Simulation summary

Crystal; System; Theory; Remark; Result
a-InGaZnO4 (low density, 4.75 g/cc); "Ga atom (bonded to 4 O; 3.88 Å from the defect) at an O vacancy (charge +2; the missing O was bonded to 1 Ga and 2 Zn; nearest metals Ga at 2.5 Å, Zn at 2.8 Å, Zn at 2.9 Å, In at 3.0 Å and Ga at 3.7 Å)"; HSE06 on r²SCAN geometries; "such values missed their lab check; a learned potential made the glass; the sign means little, as η is near 1"; quadrupole coupling C_Q of ⁷¹Ga -9.8 MHz
a-InGaZnO (In:Ga:Zn = 2:2:1); Ga atom (bonded to 4 O at 1.82 to 1.87 Å) (the lower in coupling of 2 such), quenched structure 8, no defects; r²SCAN with semicore states; "such values missed their lab check; a learned potential made the glass"; quadrupole coupling C_Q of ⁷¹Ga 18.4 MHz
amorphous Ga2O3; "Ga atom (bonded to 6 O; 3.94 Å from the defect) at interstitial H (charge -1; as H on metal; nearest metals Ga at 1.7 Å, Ga at 1.8 Å, Ga at 2.6 Å, Ga at 3.2 Å and Ga at 3.4 Å)"; r2SCAN; "such values missed their lab check; a learned potential made the glass; usually not the lowest form at this charge"; "quadrupole coupling C_Q of ⁷¹Ga 11.4 MHz; field-gradient asymmetry η 0.73"
amorphous GaZnO_x (Ga/Zn = 5/1); Ga atom (bonded to 4 O at 1.81 to 1.96 Å), quenched structure 1, no defects; LAK on r²SCAN geometries; "such values missed their lab check; a learned potential made the glass"; quadrupole coupling C_Q of ⁷¹Ga 17.1 MHz
a-InGaZnO (In:Ga:Zn = 1:2:1); Ga atom (bonded to 4 O at 1.82 to 1.89 Å) (the lower in coupling of 2 such), quenched structure 2, no defects; HSE06 on r²SCAN geometries; "such values missed their lab check; a learned potential made the glass"; quadrupole coupling C_Q of ⁷¹Ga -13.6 MHz
a-InGaZnO (In:Ga:Zn = 1:1:2); "Ga atom (bonded to 4 O; 3.97 Å from the defect) at an O vacancy (charge 0; the missing O was bonded to 2 Ga and 1 Zn; nearest metals Ga at 1.5 Å, Ga at 1.8 Å, Ga at 3.2 Å, Zn at 3.3 Å and Zn at 3.4 Å)"; HSE06 on r²SCAN geometries; "such values missed their lab check; a learned potential made the glass; includes a lasting rearrangement of the glass"; quadrupole coupling C_Q of ⁷¹Ga -26.4 MHz
a-InGaZnO (In:Ga:Zn = 1:3:2); Ga atom (bonded to 4 O at 1.80 to 2.01 Å), quenched structure 4, no defects; HSE06 on r²SCAN geometries; "such values missed their lab check; a learned potential made the glass"; quadrupole coupling C_Q of ⁷¹Ga 30.4 MHz
amorphous In-Ga-Zn oxide (In:Ga:Zn = 2:3:1); Ga atom (bonded to 4 O at 1.80 to 1.88 Å), defect-free, quenched sample 1; r2SCAN; "such values missed their lab check; a learned potential made the glass"; "quadrupole coupling C_Q of ⁷¹Ga 19.0 MHz; field-gradient asymmetry η 0.23"
amorphous In-Ga-Zn oxide (In:Ga:Zn = 3:2:1); "Ga atom (bonded to 4 O; 2.65 Å from the defect) at interstitial H (charge +1; as a hydroxyl; nearest metals In at 2.4 Å, In at 2.6 Å, Ga at 2.6 Å, Ga at 2.6 Å and Zn at 2.7 Å)"; r2SCAN; "such values missed their lab check; a learned potential made the glass; the sign means little, as η is near 1"; "quadrupole coupling C_Q of ⁷¹Ga -12.9 MHz; field-gradient asymmetry η 0.99"
a-InGaZnO (In:Ga:Zn = 1:4:1); "Ga atom (bonded to 4 O; to 5 O without the defect; 2.22 Å from the defect) at an O vacancy (charge +2; the missing O was bonded to 2 In and 1 Ga; nearest metals Ga at 2.2 Å, In at 2.5 Å, In at 2.6 Å, Ga at 3.1 Å and In at 3.4 Å)"; LAK on r²SCAN geometries; "such values missed their lab check; a learned potential made the glass"; quadrupole coupling C_Q of ⁷¹Ga -7.5 MHz
a-InGaZnO (In:Ga:Zn = 10:1:1); "Ga atom (bonded to 4 O; 3.61 Å from the defect) at an O vacancy holding one H (charge -1; as H on metal; the missing O was bonded to 3 In; nearest metals In at 2.1 Å, In at 2.1 Å, In at 3.1 Å, In at 3.6 Å and Ga at 3.7 Å)"; r2SCAN; "such values missed their lab check; a learned potential made the glass; it may ionize in a larger cell; metals trap two of the electrons, and in HSE06 such forms are almost never as stable as charge +1; includes a lasting rearrangement of the glass"; "quadrupole coupling C_Q of ⁷¹Ga -16.0 MHz; field-gradient asymmetry η 0.26"
a-InGaZnO (In:Ga:Zn = 4:2:3); Ga atom (bonded to 4 O at 1.82 to 1.87 Å), quenched structure 5, no defects; r²SCAN with semicore states; "such values missed their lab check; a learned potential made the glass"; quadrupole coupling C_Q of ⁷¹Ga 14.3 MHz